Task: estimate the PET-OMat-S (machine-learned potential) result for TaMo2 (P4/mmm).
Answer: wavenumber of the lowest-lying optical phonon at the Brillouin zone centre (negative if imaginary) 77.42 cm⁻¹

Task: estimate the r²SCAN result for trigonal Cu2 Ge1 S3 (P31m).
Answer: formation energy from the elements -0.32 eV per atom
Experimentally, Cu2 Ge1 S3 (Cc) has a formation enthalpy of -213.7 kJ/mol (298 K, EMF).